Simulation summary

* dissociation of gaseous C2F5COF⁺ into CF3CF2CO and F⁺, parent molecule: pentafluoropropionyl fluoride: ωB97M-V//ωB97X-D3(BJ) (remark: not checked against measurements) D(0 K) 10.48 eV
* the reaction SiFI* → SiI* + F* on Si-terminated NiSi2(111): rev-vdW-DF2 (remark: not checked against measurements) ΔE_rxn (species adsorbed separately) -0.34 eV
* ZnInGaO4 (R3m), Er on the Ga site, ordered model, neutral, 1e20 defects/cm³, 300 K, relaxation-time approximation: PBEsol (partly with r2SCAN force constants) + T-matrix and Boltzmann transport (remark: the same calculation in r2SCAN missed its lab check; the real, disordered material conducts heat much less well) vibrational frequency below which modes carry 50% of the phonon heat flux 1.3 THz, phonon mean free path (MFP) at which cumulative κ reaches 50% of the total 220 nm
* a-Si3N4 with 4.3×10¹⁴ cm⁻² NH2 and 4.3×10¹⁴ cm⁻² NH versus a-SiO2 with 4.1×10¹⁴ cm⁻² OH, initial uptake of (benzene)(1,3-cyclohexadiene)ruthenium with no inhibitor, precursor at 10 Pa: transition-state theory on rev-vdW-DF2//r2SCAN+rVV10 (no better than guessing on published processes) (remark: this method missed its lab check on sticking probabilities; first steps on ideal surfaces, not a film's selectivity; one patch of a glass that a learned potential made; the limits are for a further step that takes 1 s or no time; the slab has a lower form; this approach missed its lab check on selectivity; uptake on Si3N4 may be too low; uptake on SiO2 may be too low) lower-bound log₁₀ uptake-rate ratio, Si3N4/SiO2, at 150 °C -19.0, lower-bound log₁₀ uptake-rate ratio, Si3N4/SiO2, at 250 °C -18.0, lower-bound log₁₀ uptake-rate ratio, Si3N4/SiO2, at 350 °C -16.2, upper-bound log10 uptake-rate ratio Si3N4/SiO2 at 150 °C -9.9, upper-bound log10 uptake-rate ratio Si3N4/SiO2 at 250 °C -5.3, upper-bound log10 uptake-rate ratio Si3N4/SiO2 at 350 °C -2.1
* CCH2CH2CCCHCHC adsorbate on Ir(111): RPBE//rev-vdW-DF2 (remark: the same calculation in rev-vdW-DF2 missed its lab check) formation energy (reference species: CH4(g), H2(g)) 9.45 eV
* 2-atom Ru cluster adsorbed on F-passivated Si(100)-2×1, one F bonded to every dimer atom, lowest form found, including any reaction with the surface: rev-vdW-DF2 (remark: the same calculation in r2SCAN+rVV10 missed its lab check; an atom lies within the surface; it reacts with the surface, and a lower structure may well be missing) energy gain per atom on clustering of isolated adatoms (positive if clustering is favourable) 0.36 eV, formation energy per atom with respect to bulk metal 1.43 eV, energy released per atom on forming the adsorbed cluster from free gas-phase atoms (positive if exothermic) 5.73 eV
* Mo (Im-3m), free-standing 0.89 nm thick (110) film, 4 atomic layers: PBEsol + non-self-consistent spin-orbit coupling on rescaled r2SCAN geometries DOS at E_F 0.907 states/(eV atom)
* a 5-atom Ru cluster on bare AlN(10-10), lowest form found, unreacted with the surface: r2SCAN+rVV10 (remark: this method missed its lab check; a larger cell may hold a lower, longer shape) energy gain per atom on clustering of isolated adatoms (positive if clustering is favourable) 1.51 eV, E_(N−1) + E_1 − E_N (adsorbed clusters and isolated adatom) 2.16 eV, formation energy per atom with respect to bulk metal 2.13 eV, energy released per atom on forming the adsorbed cluster from free gas-phase atoms (positive if exothermic) 4.54 eV, dissociation energy into adsorbed 3-atom and 2-atom clusters 2.20 eV